MgCd₂PClI₂ (space group Pm) / EV93 / computed band gap: 2.02 eV
BeCuGaSe₃ (space group Cm) / r2SCAN meta-GGA / computed band gap: 1.02 eV
Nb (space group Im-3m), +2% biaxial strain in the (001) plane / MS2 / computed band gap: 0.00 eV; vs experiment: unstrained Nb (Im-3m): band gap 0 eV (a metal, no gap)
PbSn₂S₃ (space group P3̄m1), in the unit cell of PbSn₂Se₃ / DFT-LDA / computed band gap: 0.00 eV
TiSeHI (space group R3m) / rVV10 / computed band gap: 0.76 eV
Pt6Ag2B (space group Fm-3m) / rev-vdW-DF2 / computed band gap: 0.00 eV
Au6In (space group P4/mmm) / HISS+SOC / computed band gap: 0.00 eV
W2TaB2 (space group P4/mbm) / GGA-PBEsol / computed band gap: 0.00 eV
ScZrAl₄ (space group F4̄3m), in the unit cell of ScZrGa₄ / r2SCAN-L / computed band gap: 0.00 eV
ScAg₃As₂O₈ (space group C2/m), +3% strain along the [010] axis, no transverse cell relaxation / GGA-PBEsol (remark: doubtful: two programs disagree under PBEsol) / computed band gap: 0.84 eV
Hg₃S₂Se (space group P31m), in the unit cell of Cd₃S₂Se / HSE06 hybrid DFT / computed band gap: 0.29 eV
ordered In₀.₂₅Al₀.₇₅As₀.₂₅Sb₀.₇₅ (space group Cm), at 3 gigapascals / GW (G0W0@HSE06) / computed band gap: 1.33 eV
VAl₂ (space group Cmmm) / HSE12s / computed band gap: 0.00 eV
GaAl₃BP₅ (space group R3m), under biaxial strain of +2% in the (0001) plane, other dimensions fixed / DD-PBE0 / computed band gap: 1.45 eV
Cs₂NaIrO₆ (space group Fm3̄m) / PBEsol0 / computed band gap: 2.17 eV
CaYSn₂ (space group Amm2) / HSEsol / computed band gap: 0.00 eV
chalcopyrite MgSiN2 (space group I-42d), +3% uniaxial strain along [110] / HSE06 hybrid DFT / computed band gap: 4.86 eV; vs experiment: unstrained MgSiN2 (Pna21): band gap 5.6 eV (X-ray emission and absorption)
RbTlGeCl5Br (space group Imm2) / GGA-PBEsol / computed band gap: 1.45 eV
LaScPS (space group R3m) / r2SCAN meta-GGA / computed band gap: 0.00 eV
CsH₂P (space group Amm2) / r2SCAN meta-GGA / computed band gap: 2.03 eV
HfZr2S6 (space group P-31m) / r2SCAN+rVV10 / computed band gap: 1.20 eV
IrN2 (space group P21/c), -2.4% uniaxial strain along [010] / HSE06 hybrid DFT / computed band gap: 1.10 eV
PbSn₃Te₃Se (space group Amm2) / MS-PBEl / computed band gap: 0.00 eV
LiMgTeI (space group P3m1) / WC / computed band gap: 2.61 eV